Q: What does DFT (PBEsol) give for BiAlO₃ (space group R3m)?
A: The formation enthalpy is -1.8 eV per atom.

Task: estimate the DFT (PBE) result for PbHgS₂ (space group R3̄m) (remark: doubtful: it includes the strain energy of another functional's geometry).
Answer: formation enthalpy -0.2 eV per atom